Calculations on CO* on Ru(10-15) (periodic surface cell of 1.35 square nanometres) with rev-vdW-DF2 (remark: a forced packing, past saturation) yield a work function at an adsorbate density of 17.7 nm⁻² of 6.43 eV and an average Bader charge per adsorbate at a coverage of 17.7 nm⁻² of -0.27 e.
Calculations on an unsupported nanowire of diameter 0.43 nm with its axis along [110], made of TaAs [I4_1md] (4 atoms/cell, cell formula Ta2As2) with PBEsol on rescaled r2SCAN geometries (remark: this method missed its lab check on elements' work functions) yield an electron work function of 4.66 eV.
Calculations on initially bare Al(100), after adsorbing 3.1 O per nm² (1.27 nm² cell) with rev-vdW-DF2//r2SCAN+rVV10 (remark: a rebuilt layer, which a real surface needn't reach; r2SCAN+rVV10 missed its lab check on level shifts) yield a φ of 4.32 eV and a work-function difference, modified minus unmodified surface of -0.12 eV.
With r2SCAN+rVV10, we obtain for NiAl(110) slab, initially bare, with I surface coverage of 8.7 atoms per square nanometre (in-plane supercell area: 0.92 nm2) (remark: a rebuilt layer, which a real surface needn't reach; this method missed its lab check on level shifts) a φ of 5.09 eV and a work-function difference, modified minus unmodified surface of 0.22 eV.
With rev-vdW-DF2, we obtain for the CH3CH(CH3)O adlayer on the Si-terminated C49-TiSi2(021) surface (a < c < b) (periodic surface cell of 1.36 square nanometres) a work function at an adsorbate density of 2.9 nm⁻² of 3.29 eV, an average Bader charge per adsorbate at a coverage of 2.9 nm⁻² of -0.84 e, a work function at an adsorbate density of 3.7 nm⁻² of 3.35 eV, an average Bader charge per adsorbate at a coverage of 3.7 nm⁻² of -0.84 e, a work function at an adsorbate density of 4.4 nm⁻² of 3.57 eV and an average Bader charge per adsorbate at a coverage of 4.4 nm⁻² of -0.83 e.
With rev-vdW-DF2, we obtain for the HfSi(210) slab (bulk axes b < c < a) with a layer of N adatoms on its Si-terminated surface (periodic surface cell of 1.07 square nanometres) a work function at an adsorbate density of 0.9 nm⁻² of 4.57 eV, an average Bader charge per adsorbate at a coverage of 0.9 nm⁻² of -1.80 e, a work function at an adsorbate density of 3.7 nm⁻² of 4.94 eV, an average Bader charge per adsorbate at a coverage of 3.7 nm⁻² of -1.79 e, a work function at an adsorbate density of 5.6 nm⁻² of 5.16 eV and an average Bader charge per adsorbate at a coverage of 5.6 nm⁻² of -1.82 e.
Calculations on initially clean Cu(110) after adsorption of 2.8 F atoms per nm² (in-plane supercell area: 0.72 nm2) with RPBE//r2SCAN+rVV10 (remark: r2SCAN+rVV10 missed its lab check on level shifts) yield a φ of 5.25 eV and a work-function difference, modified minus unmodified surface of 0.96 eV.
Calculations on CH* on Mo(110) (periodic surface cell of 1.12 square nanometres) with rev-vdW-DF2 (remark: at best metastable in rev-vdW-DF2; lies above a mixture of thinner and denser layers in rev-vdW-DF2) yield a work function at an adsorbate density of 12.5 nm⁻² of 4.27 eV and an average Bader charge per adsorbate at a coverage of 12.5 nm⁻² of -0.80 e.
Calculations on a free-standing (100) slab, 2.31 nm thick, of Ir [Fm-3m] (12-atomic-layer-thick film) with RPBE on rescaled r2SCAN geometries (remark: this method missed its lab check on elements' work functions) yield an electron work function of 5.41 eV.
Calculations on atomic nitrogen adsorbed as a layer on Si-terminated NiSi2(111) (periodic surface cell of 1.15 square nanometres) with rev-vdW-DF2 (remark: the surface itself rearranges; may be far too high, as forms that rebuild the surface were set aside) yield a work function at an adsorbate density of 9.5 nm⁻² of 4.91 eV and an average Bader charge per adsorbate at a coverage of 9.5 nm⁻² of -2.06 e.
With r2SCAN+rVV10, we obtain for a full inhibitor layer of hexamethyldisilazane (bound by SiMe3(NHSiMe3) → Si2C6H18N* + ½ H2) on pristine (100) surface of TiN (1.78 nm² slab cell, inhibitor loading 1.7 molecules/nm²) (remark: its electronic state is in doubt) an E_vac − EF of 3.10 eV.
With rev-vdW-DF2, we obtain for NO-covered Co/Si-terminated CoSi(100) (periodic surface cell of 1.17 square nanometres) (remark: lies above a mixture of thinner and denser layers in rev-vdW-DF2) a work function at an adsorbate density of 11.1 nm⁻² of 5.68 eV, an average Bader charge per adsorbate at a coverage of 11.1 nm⁻² of -0.61 e, a work function at an adsorbate density of 11.9 nm⁻² of 6.00 eV and an average Bader charge per adsorbate at a coverage of 11.9 nm⁻² of -0.56 e.
With r2SCAN+rVV10, we obtain for initially clean Rh(111) after adsorption of 5.4 H atoms per nm² (in-plane supercell area: 0.75 nm2) (remark: its electronic state is in doubt; r2SCAN+rVV10's magnetism here may be an artefact; this method missed its lab check on level shifts) a φ of 5.34 eV and a work-function difference, modified minus unmodified surface of 0.10 eV.
With RPBE on rescaled r2SCAN geometries, we obtain for an unsupported nanowire of diameter 0.87 nm with its axis along [0001], made of WC [P-6m2] (16 atoms/cell, cell formula W8C8) (remark: this method missed its lab check on elements' work functions) an electron work function of 4.73 eV.
Calculations on a free-standing 1.84 nm thick (100) film of Al3Sc [Pm-3m] (9 atomic layers, both faces Al-terminated) with RPBE on rescaled r2SCAN geometries (remark: this method missed its lab check on elements' work functions) yield an electron work function of 4.28 eV.
With rev-vdW-DF2, we obtain for an adsorbed layer of bromine atoms on ScSi(010) (Sc/Si-terminated, unit cell with c < a < b) (periodic surface cell of 1.16 square nanometres) (remark: the surface itself rearranges; at best metastable in rev-vdW-DF2; the program warned about an electronic state) a work function at an adsorbate density of 10.3 nm⁻² of 5.55 eV and an average Bader charge per adsorbate at a coverage of 10.3 nm⁻² of -0.55 e.